DFT results

When gaseous GaF3(OMe2)⁺ (doublet, in loosely held pieces, cation of: (dimethyl ether)trifluorogallium) is calculated with ωB97X-D3(BJ), the zero-point vibrational energy (ZPVE) is 2.289 eV.
When gaseous CuI (name: copper monoiodide) is calculated with ωB97X-D3(BJ), the zero-point vibrational energy (ZPVE) is 0.017 eV and the vibrational constant ω_e is 268 cm⁻¹.
We ran ωB97X-D3(BJ) on gaseous MoCp2Br2⁻ (doublet, in loosely held pieces, anion of: dibromobis(cyclopentadienyl)molybdenum) and found that its zero-point vibrational energy (ZPVE) is 4.694 eV.
We ran ωB97X-D3(BJ) on gaseous BMe2(SiCl3) (name: dimethyl(trichlorosilyl)borane) and found that its zero-point vibrational energy (ZPVE) is 2.268 eV.